{"formula": "clean (100)-oriented TiN surface", "case": "reaction SiMe2(nOct)(NMe2) → C12H28NSi* + H* (by C-H scission, with the H going to the surface's N; SiMe2(nOct)(NMe2) = (dimethylamino)dimethyl(octyl)silane), supercell area 1.78 nm², p_gas = 10 Pa", "xc": "transition-state theory on rev-vdW-DF2//r²SCAN+rVV10", "remark": "this method missed its lab check on sticking probabilities; crowded by its periodic images; with estimated vibrations", "decadic logarithm of the rate coefficient in s⁻¹ for reaction out of the adsorbed state at 250 °C": 2.3}
{"formula": "clean Cu(111)", "case": "triisobutylaluminium adsorbed on a full inhibitor layer of aniline (bound by aniline → C6H6N* + ½ H2; 5.4 per nm²), less one molecule per cell,, A = 1.48 nm² per cell", "xc": "rev-vdW-DF2//r²SCAN+rVV10", "remark": "not checked against measurements", "molecular ΔE_ads (negative for binding) [eV]": -0.62}
{"formula": "hydroxylated monoclinic HfO2(-111), with 2.3 terminal OH and 2.3 bridging OH per nm²", "case": "reaction MoO2Cl2 → MoO2Cl* + Cl* at a full inhibitor layer of (dimethylamino)trimethylsilane (bound by SiMe3(NMe2) + H* → SiC3H9* + C2H7N; 3.1 per nm²), 1.31 nm² cell, gas at 10 Pa", "xc": "transition-state theory on ωB97M-V//r²SCAN+rVV10", "remark": "not checked against measurements; from a constrained structure, not a true saddle; the top may be a constrained point on the way into the layer; the top of the way in, as none of the reaction's own was located; with estimated vibrations", "Arrhenius Ea of the reaction from the adsorbed state at 400 °C [eV]": 0.68, "decadic logarithm of the rate coefficient in s⁻¹ for reaction out of the adsorbed state at 400 °C": 6.1, "log10(forward TOF / s⁻¹) at 400 °C, without the back reaction": -4.1}
{"formula": "β-Si3N4(0001) with 6.0 OH and 6.0 NH per nm², carrying the product of O-H* + Mo(C6H6)2 → O-Mo(C6H6)(C6H6·H)*", "case": "reaction Mo(C6H6)(C6H6·H)* + H2 → Mo(C6H6·H)(H2)* + C6H6 (with the co-reactant's H-H bond parted), A = 1.50 nm² per cell", "xc": "HSE06-D3(BJ)//r²SCAN+rVV10", "remark": "not checked against measurements; a lower path may exist; a structure isn't fully relaxed; its electronic state is in doubt; the saddle may be that of another motion; the slab has a lower form", "activation barrier from the adsorbed state [eV]": 0.83, "transition-state energy relative to the separated reactants [eV]": 0.74}
{"formula": "clean Co(0001)", "case": "bis(acetylacetonato)dicarbonylruthenium adsorbed, A = 1.47 nm² per cell", "xc": "RPBE//r²SCAN+rVV10", "remark": "not checked against measurements; crowded by its periodic images; the adsorbed molecule has a nearly broken bond", "molecular ΔE_ads (negative for binding) [eV]": 2.53}
{"formula": "amorphous WO3 with 4.1 OH per nm² (a model of tungsten's native oxide), carrying the product of O-H* + MoCl5 → O-MoCl4* + HCl", "case": "H2 adsorbed, 1.46 nm² cell", "xc": "optB88-vdW//r²SCAN+rVV10", "remark": "not checked against measurements; one patch of a glass that a learned potential made; the precursor's own reaction is doubtful", "molecular ΔE_ads (negative for binding) [eV]": -0.04}
{"formula": "amorphous Al₂O₃ surface with an OH density of 7.2 nm⁻²", "case": "trimethylindium adsorbed on a full inhibitor layer of aniline (bound by aniline + OH* → C6H6N* + H2O; 4.5 per nm²), less one molecule per cell,, supercell area 1.11 nm², p_gas = 10 Pa", "xc": "transition-state theory on rev-vdW-DF2//r²SCAN+rVV10", "remark": "not checked against measurements; one patch of a glass that a learned potential made; the slab has a lower form; with estimated vibrations", "base-10 logarithm of the equilibrium fractional coverage of the intact adsorbate at 250 °C, without reactions": -7.3}
{"formula": "amorphous SiO₂ surface with an OH density of 4.1 nm⁻²", "case": "reaction O-H* + RuO4 → O-RuO3(OH)* at a full inhibitor layer of (dimethylamino)dimethyl(octyl)silane (bound by SiMe2(nOct)(NMe2) + H* → SiC10H23* + C2H7N; 2.8 per nm²), supercell area 1.45 nm², p_gas = 10 Pa", "xc": "transition-state theory on optB88-vdW//r²SCAN+rVV10", "remark": "not checked against measurements; an unconfirmed saddle; one patch of a glass that a learned potential made; the slab has a lower form; with estimated vibrations", "decadic logarithm of the rate coefficient in s⁻¹ for reaction out of the adsorbed state at 250 °C": -5.9}
{"formula": "bare W(110)", "case": "reaction C8H18O3P* + H2O → OctPO3H2 + OH* at a full inhibitor layer of octylphosphonic acid (bound by OctPO3H2 → PC8H18O3* + ½ H2; 5.4 per nm²), 1.48 nm² cell", "xc": "rev-vdW-DF2//r²SCAN+rVV10", "remark": "r2SCAN+rVV10 missed its lab check on layers' densities and losses", "activation barrier from the adsorbed state [eV]": 0.55, "transition-state energy relative to the separated reactants [eV]": 0.11, "reaction energy before product desorption, relative to the separated reactants [eV]": -0.01, "reaction energy between isolated reactants and isolated products [eV]": 2.03, "product desorption energy [eV]": 2.04}
{"formula": "bare Ru(0001)", "case": "reaction Ru(tmm)(CO)3 → Ru(tmm)(CO)2* + CO* (Ru(tmm)(CO)3 = tricarbonyl(trimethylenemethane)ruthenium) at a full inhibitor layer of butyltrihydroxysilane (bound by Si(nBu)(OH)3 → SiC4H11O3* + ½ H2; 5.1 per nm²), less one molecule per cell,, 1.57 nm² cell", "xc": "r²SCAN+rVV10", "remark": "the reference layer relaxed to a lower form", "atoms-in-molecules (AIM) charge of the reacting C atom at the transition state [e]": 0.73}
{"formula": "wurtzite CoO(0001) with 5.7 bridging OH per nm² (a model of cobalt's native oxide)", "case": "reaction C4H9O3P* + H* → C4H10 + O3P* at a full inhibitor layer of butylphosphonic acid (bound by BuPO3H2 → PC4H10O3* + H*; 2.8 per nm²), 1.40 nm² cell", "xc": "optB88-vdW//r²SCAN+rVV10", "remark": "r2SCAN+rVV10 missed its lab check on layers' densities and losses; a product that is written as adsorbed lies loose; other bonds change too; this method nearly closes the oxide's gap", "reaction energy to the adsorbed products [eV]": 1.23, "ΔE_rxn to the separated products [eV]": 1.87, "product desorption energy [eV]": 0.64}
{"formula": "Si0.5Ge0.5(100)-(2×1), with one H on each dimer atom", "case": "reaction Si-H* + MoF6 → Si-F* + MoHF5, 1.22 nm² cell", "xc": "HSE06-D3(BJ)//r²SCAN+rVV10", "remark": "r2SCAN+rVV10 missed its lab check on barriers; an electron probably moves on adsorption; its electronic state is in doubt; one random arrangement of the alloy; the path was followed in a higher electronic state", "activation barrier from the adsorbed state [eV]": 0.89}
{"formula": "clean Ir(111)", "case": "reaction HfCl4 → HfCl3* + Cl* at a full inhibitor layer of (dimethylamino)trimethylsilane (bound by SiMe3(NMe2) → SiC5H14N* + ½ H2; 1.9 per nm²), less one molecule per cell,, A = 1.59 nm² per cell", "xc": "r²SCAN+rVV10", "d(Hf–Cl) of the reacting pair at the TS [Å]": 3.39, "d(Cl–Ir) of the reacting pair at the TS [Å]": 2.36}
{"formula": "Cu2O(100) with 5.6 bridging OH per nm² (a model of copper's native oxide), carrying the product of O-H* + Ru(EtCp)(dmpd) → O-Ru(EtCp)* + Hdmpd", "case": "reaction Ru(EtCp)* + H2 → RuH* + EtCpH, A = 1.43 nm² per cell", "xc": "rev-vdW-DF2//r²SCAN+rVV10", "remark": "not checked against measurements; a spin crossing wasn't calculated; the precursor's own reaction is doubtful", "activation barrier from the adsorbed state [eV]": 1.07, "transition-state energy relative to the separated reactants [eV]": 0.98, "highest barrier measured from an on-path minimum [eV]": 1.04}
{"formula": "clean Pt(111)", "case": "reaction Hf(MeCp)2Me(OMe) → Hf(MeCp)2(OMe)* + Me* (Hf(MeCp)2Me(OMe) = methoxo(methyl)bis(methylcyclopentadienyl)hafnium), A = 1.07 nm² per cell", "xc": "r²SCAN+rVV10", "remark": "not checked against measurements; its electronic state is in doubt", "reaction energy with the products still adsorbed and the surface annealed, referenced to the separated reactants [eV]": -4.17}
{"formula": "amorphous MoO₃ with an OH density of 4.1 nm⁻², as a model of native Mo oxide", "case": "reaction [C2H5O]* + MoO2Cl2 → Cl* + [C2H5O]MoO2Cl at a full inhibitor layer of ethanol (bound by EtOH + OH* → C2H5O* + H2O; 3.4 per nm²), less one molecule per cell,, supercell area 1.46 nm², p_gas = 10 Pa", "xc": "transition-state theory on rev-vdW-DF2//r²SCAN+rVV10", "remark": "not checked against measurements; from a constrained structure, not a true saddle; in the adsorbed product the ligand only bridges to the surface; one patch of a glass that a learned potential made; the constraint may raise the top; the products lie above the transition state; with estimated vibrations", "log10(r_net / s⁻¹) per site at 250 °C, competing reactions neglected": -0.2, "log10(r_net / s⁻¹) per site at 400 °C, competing reactions neglected": -0.4, "log10(r_net / s⁻¹) per site at 550 °C, competing reactions neglected": -0.5}
{"formula": "bare Pnma-NiSi(010) (b < a, c)", "case": "reaction Ru(EtCp)2 → C14H17Ru* + H* (by C-H scission; Ru(EtCp)2 = bis(ethylcyclopentadienyl)ruthenium) at a full inhibitor layer of butanethiol (bound by BuSH → C4H9S* + H*; 4.4 per nm²), supercell area 1.13 nm², p_gas = 10 Pa", "xc": "transition-state theory on r²SCAN+rVV10", "remark": "not checked against measurements; a surface atom is drawn up, over an unknown barrier; from a constrained structure, not a true saddle; the slab has a lower form; with estimated vibrations", "Arrhenius Ea of the reaction from the adsorbed state at 250 °C [eV]": 4.28, "base-10 logarithm of the Arrhenius A factor for reaction from the adsorbed precursor state in s⁻¹ at 250 °C": 13.0, "decadic logarithm of the rate coefficient in s⁻¹ for reaction out of the adsorbed state at 250 °C": -28.2, "log10 of the reactive sticking probability at 250 °C": -39.5}
{"formula": "OH-terminated disordered RuO₂ layer on Ru(0001) at 3.8 OH/nm², modelling native ruthenium oxide", "case": "reaction O-H* + Mo(NMe2)4 → O-Mo(NMe2)3* + HNMe2 (Mo(NMe2)4 = tetrakis(dimethylamido)molybdenum), A = 1.57 nm² per cell", "xc": "r²SCAN+rVV10", "remark": "this method missed its lab check on barriers; a lower path may exist; one patch of a glass that a learned potential made", "transition-state energy relative to the separated reactants [eV]": -3.67}
{"formula": "bare NiAl(110)", "case": "reaction [C4H9S]* + Ru(EtCp)2 → EtCp* + [C4H9S]Ru(EtCp) (Ru(EtCp)2 = bis(ethylcyclopentadienyl)ruthenium) at a full inhibitor layer of butanethiol (bound by BuSH → C4H9S* + ½ H2; 6.5 per nm²), 0.92 nm² cell, gas at 10 Pa", "xc": "transition-state theory on rev-vdW-DF2//r²SCAN+rVV10", "remark": "not checked against measurements; a surface atom is drawn up, over an unknown barrier; an inhibitor lifts off the surface, over an unknown barrier; crowded by its periodic images; from a constrained structure, not a true saddle; with estimated vibrations", "decadic logarithm of the rate coefficient in s⁻¹ for reaction out of the adsorbed state at 250 °C": -30.1}
{"formula": "hydroxylated rutile SnO₂ (110) slab with 4.7 terminal OH/nm² and 4.7 bridging OH/nm²", "case": "MoF6 adsorbed, A = 1.29 nm² per cell", "xc": "rev-vdW-DF2//r²SCAN+rVV10", "remark": "not checked against measurements; includes a surface proton's move; sensitive to the slab's thickness", "molecular ΔE_ads (negative for binding) [eV]": -0.85}
{"formula": "Mo(110)-(2×1)-O (0.5 ML, threefold hollow sites)", "case": "tetrakis(dimethylamido)hafnium adsorbed on a full inhibitor layer of aniline (bound by aniline → C6H6N* + ½ H2; 3.9 per nm²), less one molecule per cell,, A = 1.82 nm² per cell", "xc": "r²SCAN+rVV10", "minimum molecule–inhibitor H–H distance [Å]": 2.03, "z(Hf, precursor) − z(top heavy atom, undisturbed layer) [Å]": 1.9, "net Bader charge on the adsorbed molecule [e]": 0.01}